Simulation summary

r2SCAN run on CdBiP (C2, #5) finished: formation enthalpy = 0.0 eV per atom